Computed values

crystal	symmetry	case	method	remark	result
Rh	Fm$\bar{3}$m	point defect Bi$_{Rh}$	optB86b-vdW on r2SCAN geometries	not checked against measurements	solution energy (against bulk Bi) 0.93 eV
ZrN	Fm$\bar{3}$m	one B atom captured by the N monovacancy, B uptake from B$_{2}$H$_{6}$ with H$_{2}$ evolution, at a site bordered by 6 Zr, counting the cost of creating the vacancy by moving one N to its elemental phase	r2SCAN+rVV10 on rescaled r2SCAN geometries	not checked against measurements	solution energy (without zero-point energy) 2.42 eV; solution energy (with zero-point energy from r2SCAN) 2.10 eV
Ni$_{3}$Si	Pm$\bar{3}$m	point defect Mg$_{i}$	optB86b-vdW on r2SCAN geometries	not checked against measurements; it pushes an atom of Ni off its site	solution energy (against bulk Mg) 3.65 eV
HfC	Fm-3m	Co on C's site, rich limits set by the pure elements or spontaneous vacancies, ignoring other compounds	optB86b-vdW on r2SCAN geometries	not checked against measurements	solution energy (Hf-rich, Co from bulk Co) 3.38 eV; solution energy (C-rich, Co from bulk Co) 4.80 eV
Pd2Si	P-62m	Ta on Pd's site, the lowest of the inequivalent sites, rich limits set by the pure elements or spontaneous vacancies, ignoring other compounds	RPBE on r2SCAN geometries	not checked against measurements	solution energy (Pd-rich, Ta from bulk Ta) 1.10 eV; solution energy (Si-rich, Ta from bulk Ta) 0.11 eV
single interstitial Li atom in a-Ta$_{50}$C$_{25}$N$_{25}$	-	seeded in the largest open-volume sites and relaxed, site-averaged	PBEsol on r2SCAN geometries	not checked against measurements; a learned potential made the glass; the glass settled further at some sites	solution energy (against bulk Li) -0.69 eV
Ta$_{4}$N$_{5}$	I4/m	point defect Re$_{i}$	RPBE on r2SCAN geometries	not checked against measurements	solution energy (against bulk Re) 3.89 eV
TaSi$_{2}$	P6$_{2}$22	one Cl atom captured by the Si monovacancy, Cl coordinated by 5 Ta and 7 Si, vacancy formation energy included, Cl referenced to Cl$_{2}$ gas and removed Si to elemental Si	r²SCAN	not checked against measurements	solution energy (without zero-point energy) 2.87 eV; solution energy (with zero-point energy) 2.90 eV
Zr	P6$_{3}$/mmc	point defect Y$_{Zr}$	RPBE on r2SCAN geometries	not checked against measurements	solution energy (against bulk Y) 0.28 eV
RhAl	Pm$\bar{3}$m	point defect Ta$_{Al}$	PBEsol on r2SCAN geometries	not checked against measurements; may not be converged with the cell's size	solution energy (against bulk Ta and bulk Al) 1.88 eV
TiAlN2	I41/amd	Fe on Al's site, an ordered alloy	PBEsol on r2SCAN geometries	not checked against measurements	solution energy (against bulk Fe and bulk Al) 2.15 eV
RhSi	Pnma	Au on Rh's site, rich limits set by the pure elements or spontaneous vacancies, ignoring other compounds	RPBE on r2SCAN geometries	not checked against measurements	solution energy (Rh-rich, Au from bulk Au) 1.69 eV; solution energy (Si-rich, Au from bulk Au) 0.11 eV
an extra Sb atom in amorphous Ni60Nb40	-	relaxed from the largest voids, mean over sites	PBEsol on r2SCAN geometries	not checked against measurements; a learned potential made the glass	solution energy (against bulk Sb) 0.38 eV; solution energy at the easiest hop's saddle (against bulk Sb) 2.07 eV
IrSi	Pnma	point defect F$_{i}$, ground-state site, F source gas: F$_{2}$	PBEsol on rescaled r2SCAN geometries	not checked against measurements	solution energy (without zero-point energy) 0.71 eV; solution energy (with zero-point energy from r2SCAN) 0.75 eV
Au	Fm-3m	W on Au's site	PBEsol on r2SCAN geometries	not checked against measurements	solution energy (against bulk W) 1.78 eV
Nb$_{4}$N$_{3}$	I4/mmm	point defect Ni$_{N}$, lowest-energy inequivalent site, rich limits bounded by the elemental phases or spontaneous vacancy formation, competing compounds not considered	RPBE on r2SCAN geometries	not checked against measurements	solution energy (Nb-rich, Ni from bulk Ni) 2.38 eV; solution energy (N-rich, Ni from bulk Ni) 4.21 eV